Crystal & Space group & Case & Functional & Ionization potential [eV] \\
\hline
BiB2O4F & P32 & (0001) surface, ending in O over 2 O, from the bulk band edges & DFT-r2SCAN & 6.7 \\
calcium indium tin oxide CaIn$_{2}$SnO$_{6}$ & R3 & (11$\bar{2}$0) surface plane, top layer O, then O, O and CaIn$_{2}$Sn, from the bulk band edges & DFT-HSE06 & 7.7 \\
Pb$_{3}$As$_{2}$O$_{8}$(10$\bar{1}$4) slab & R$\bar{3}$m & top layer O, then 2 O, As and Pb, from the bulk band edges & DFT-HSE06 & 7.9 \\
silver gold chloride AgAuCl$_{4}$ & C2/c & (112) surface plane, top layer Cl, then Cl, from the bulk band edges & r2SCAN+rVV10 & 7.0 \\
HfTeO5 & C2/c & (11-2) surface, ending in 2 O over O, from the bulk band edges & DFT-r2SCAN & 7.6 \\
ordered CaSe$_{0.5}$S$_{0.5}$(10$\bar{1}$7) slab & R$\bar{3}$m & top layer a half-occupied layer of Se, then Ca, from the bulk band edges & DFT-r2SCAN & 5.4 \\
LaSc3(BO3)4 & C2/c & (10-2) surface, ending in half a plane of B4O12 over LaSc3, from the bulk band edges & DFT-r2SCAN & 7.6 \\
monoclinic AlGaO$_{3}$(100) slab & C2/m & top layer O, then AlO, from the bulk band edges & DFT-HSE06 & 7.9 \\
C$_{10}$H$_{8}$ClMnN$_{3}$O$_{2}$(100) slab & P$\bar{1}$ & top layer 2 H, then H, from the bulk band edges & r2SCAN+rVV10 & 4.5 \\
rubidium chromium vanadium oxide RbCrV$_{2}$O$_{7}$ & P2/c & (11$\bar{2}$) surface plane, top layer a half-occupied layer of O, then a half-occupied layer of O and O, from the bulk band edges & DFT-HSE06 & 7.5 \\
KGeON(010) slab & Pca2$_{1}$ & top layer K, then O, from the bulk band edges & DFT-r2SCAN & 3.1 \\
LiSbF$_{6}$(10$\bar{1}$4) slab & R$\bar{3}$ & top layer F, then F, from the bulk band edges & DFT-r2SCAN & 11.2 \\